At the PBEsol level, a Ta atom occupying a Mo lattice site (next to 8 Mo) in WMo3 [Cmmm] (16.7% Ta doping) shows a lattice constant a of 3.156 angstrom, a cell parameter along the b axis of 4.459 angstrom, a cell parameter along the c axis of 8.926 angstrom, an average bond length at the dopant site (8 nearest neighbors) of 2.749 angstrom and a lattice volume change on a per-atom basis of 1.565 %.